DFT results

Formula & Space group & System & Functional & Remark & Result \\
\hline
coincidence interface of Al-terminated θ-CuAl2(001) with two sheets of graphene & - & graphene strained by 3.5% and -0.4% to fit a 3:20 surface-cell match at 15° rotation & RPBE+D4 & not checked against measurements; an idealized interface; the partner is strained, as a thick film wouldn't be; a lower structure may exist; its dispersion energy is unsure & work of cleaving inside the CuAl2, leaving its interfacial layer attached 3.01 J/m² \\
bare non-crystalline InGaZnO$_{4}$ & - & N atom (bonded to H and 2 C, and to Zn of the surface; donating an H bond to O) of intact adsorbed HNMe2, adsorption density 0.86 nm⁻² & r2SCAN ΔSCF on r2SCAN+rVV10 geometries & its lab check passed, but had no case like this; one small patch, and a learned potential made the glass & core-level N 1s binding energy (from the vacuum level of the adsorbate-free surface, calibrated to one measured line) 406.11 eV \\
HfAs$_{2}$ & Pnma, #62 & r²SCAN geometry, b < a < c setting & PBEsol + Boltzmann transport with a constant mean free path & the same calculation in r2SCAN missed its lab check; a component's sign depends on the scattering that is assumed; so anisotropic that a polycrystal's value can lie far from the mean & ordinary weak-field Hall coefficient at 295 K (negative if electron-like) (field along a) 61.8 ×10⁻¹⁰ m³/C; ordinary weak-field Hall coefficient at 295 K (negative if electron-like) (field along b) -75.3 ×10⁻¹⁰ m³/C; ordinary weak-field Hall coefficient at 295 K (negative if electron-like) (field along c) -18.3 ×10⁻¹⁰ m³/C; ordinary weak-field Hall coefficient at 295 K (negative if electron-like) (averaged over directions) -10.6 ×10⁻¹⁰ m³/C \\
a-Al$_{2}$O$_{3}$/SnO(001) & - & Al atom (bonded to 6 O at 1.83 to 1.99 Å; 2.6 Å into the amorphous Al2O3 from the interface) in a stack & HSE06 ΔSCF on HSE06+D3(BJ) geometries & atoms' shifts narrowly missed their lab check; one small model of the interface; the frozen core made Al's shifts 12% off in test molecules & core-level Al 2p binding-energy shift (relative to the mean line inside the amorphous Al2O3) -0.47 eV \\
amorphous Si3N4 with 4.3 NH2 and 4.3 NH per nm² & - & bis(dimethylamino)dimethylsilane adsorbed, 1.16 nm² cell, gas at 10 Pa & transition-state theory on ωB97M-V//r2SCAN+rVV10 & not checked against measurements; one patch of a glass that a learned potential made; the slab has a lower form & log10 of the equilibrium fractional coverage by the intact molecule, ignoring reactions (250 °C) -6.7 \\
gas-phase reaction V(nPr)4 → VH(nPr)3 + propene & - & - & ωB97M(2)//PBE0-D3(BJ) & not checked against measurements & reaction enthalpy at 298 K 125.9 kJ/mol \\
unsupported (001) nanosheet comprising 6 cationic layers of orthorhombic Pca21-HfO$_{2}$ & - & polar axis ∥ c, biaxial strain ε = +1.5%, 1 × (OH⁻ on the +P face, H⁺ on the −P face) added per 27 Å² surface cell & LDA on r2SCAN+rVV10 geometries & not checked against measurements; sensitive to the arrangement of H & vacuum level at the polarization's positive face minus that at its negative face 0.31 eV \\
*CH$_{3}$ → *CH$_{2}$ + *H on TaSi$_{2}$(10$\bar{1}$2) (Si-terminated) & - & - & harmonic transition-state theory on r2SCAN+rVV10//rev-vdW-DF2 & the same calculation in rev-vdW-DF2 missed its lab check on barriers & log10 of the forward rate constant in s⁻¹ (200 °C) 4.9; log10 of the forward rate constant in s⁻¹ (300 °C) 6.3; log10 of the forward rate constant in s⁻¹ (400 °C) 7.3 \\
WO(OH)* + H* → WO* + H$_{2}$O* on Si-terminated tetragonal WSi$_{2}$(112) & - & - & RPBE//rev-vdW-DF2 & the saddle is only one stage's, and another may be higher; DFT didn't follow the whole path & activation barrier from the separately adsorbed reactants 1.92 eV \\
otherwise H-saturated Si(111) & - & reaction SiHCl3(g) → SiHCl2* + Cl* (dissociative adsorption) at two neighbouring top atoms (bare Si and bare Si), A = 1.15 nm² per surface cell & RPBE//r2SCAN+rVV10 & r2SCAN+rVV10 missed its lab check on barriers & activation barrier (from the adsorbed state) 0.29 eV; transition-state energy (relative to the separated reactants) 0.49 eV; reverse barrier 2.23 eV; overall barrier (largest rise from any state to a later one) 0.49 eV \\
single Rh atom on unsupported graphene with a 5-7-7-5 Stone-Wales defect & - & adatom at its binding site & r2SCAN+rVV10 & this method missed its lab check; the atom heals the defect & distance from the sheet's mid-plane 1.80 Å \\
pristine (110) facet of Mo & - & ordered monolayer of the alkyne C10H18 (R-C≡CH → RCC* + ½ H2, R = octyl) & BEEF-vdW on rev-vdW-DF2 geometries & this kind of calculation missed its lab check & packing density with the lowest energy per molecule (out of 3.58, 4.09 and 4.77) 3.58 molecules/nm² \\